{"formula": "rutile GeO2", "case": "migration of the Ta interstitial, +5 charge state", "xc": "HSE", "remark": "r2SCAN's barrier changed by -0.85 eV from the smaller supercell to the larger, so it may not be converged in the cell's size; In r2SCAN a form with the displaced host atom further from the guest, or the host further rearranged, lies up to 0.8 eV below the lowest compact form", "3D migration barrier [eV]": 2.09}
{"formula": "Cs2LiScCl6", "sg": "R-3m", "case": "Mg on Sc's site, site 3a at 0 0 0, in the growth that favours it most", "xc": "r²SCAN+rVV10 with HSE06 band edges", "remark": "further charges may be stable", "energy of defect formation with the Fermi level at the gap centre [eV]": -0.20}
{"formula": "Al1 Mn1 Ni2", "sg": "#225", "case": "(100) surface, top layer 2 Ni, then MnAl", "xc": "r²SCAN", "WF [eV]": 4.29}
{"formula": "Zr0.938Co0.062O2", "sg": "#14", "case": "randomly substituted solid solution", "xc": "r²SCAN", "alloy mixing energy E_mix [meV per atom]": 39.4, "enthalpic interaction parameter [eV per shared site]": 2.018, "spin magnetisation per atom [μB/atom]": 0.02, "ρ [g/cm^3]": 5.75, "excess volume relative to Vegard's law [%]": 0.8}
{"formula": "KPu3Br8", "sg": "Pm-3m", "xc": "r²SCAN+rVV10", "DOS at the Fermi level (SOC included) [per eV per atom]": 1.12}
{"formula": "Be3 Se4 Zn1", "sg": "#215", "case": "Zn-on-Se antisite", "xc": "r²SCAN with HSE06 band edges", "number of unpaired electrons in the +2 charge state": 0.00, "number of unpaired electrons in the +1 charge state": 1, "number of unpaired electrons in the 0 charge state": 0.00, "number of unpaired electrons in the -1 charge state": 1, "number of unpaired electrons in the -2 charge state": 0.00}
{"formula": "Mo1 Se4 W1", "sg": "#187", "xc": "r²SCAN+rVV10", "E_f [eV atom⁻¹]": -0.68}
{"formula": "CaB2O(OH)6·2H2O", "sg": "P-1", "case": "(001) surface, ending in H over H, O (out of OH), H, H (out of OH) and O, from the bulk band edges", "xc": "r²SCAN+rVV10", "VBM depth below vacuum [eV]": 6.54}
{"formula": "diamond cubic Si", "case": "substitutional Ni dopant", "xc": "r²SCAN with HSE06 band edges", "remark": "further charges may be stable", "number of unpaired electrons in the 0 charge state": 0.00, "number of unpaired electrons in the -1 charge state": 1}
{"formula": "Ir2 Ni3", "sg": "#166", "case": "(0001) surface, top layer Ir, then Ni and Ir", "xc": "r²SCAN", "WF [eV]": 5.58}
{"formula": "Hf1 O1 Zr3", "sg": "#221", "case": "(110) surface, top layer 2 Zr, then HfZrO", "xc": "r²SCAN", "WF [eV]": 3.18}
{"formula": "Se9 Ti2", "sg": "#2", "case": "(01-1) surface, top layer 3 Se, then Se, from the bulk band edges", "xc": "HSE", "VBM depth below vacuum [eV]": 5.74}